Simulation summary

According to r2SCAN, Ca2WTeO8 [I-4] (remark: doubtful) has a m_h* (harmonic average over directions) of 2.945 m_e.

According to LDA, cubic titania [#225] has a m_h* (harmonic average over directions) of 0.576 m_e. Experiment gives TiO2 (anatase, I41/amd) a hole mass of 0.8 m_e (298 K).

According to LDA, ZnCd2Cl6 [#12] (biaxially strained by +0.8% in the (010) plane) (remark: doubtful) has a m_h* (harmonic average over directions) of 1.570 m_e.

At the LDA level, a sheet of In3Ga5Se8 (remark: doubtful) shows a m_h* (harmonic average over directions) of 4.015 m_e.

According to PBE+rVV10L, a sheet of WMoTe4 (+2.4% biaxial strain in its plane) has a m_h* (harmonic average over directions) of 0.487 m_e.

According to LDA, Th2N2Te [#139] has a m_h* (harmonic average over directions) of 0.336 m_e.

According to revPBE, Hf2ZrBa3O9 [#123] (-3% [001] uniaxial strain) (remark: doubtful) has a m_h* (harmonic average over directions) of 1.171 m_e.

At the PBEsol level, InGa2AlO6 [R3] (+2.25% shear strain between [0001] and [11-20]) (remark: doubtful) shows a m_h* (harmonic average over directions) of 2.281 m_e.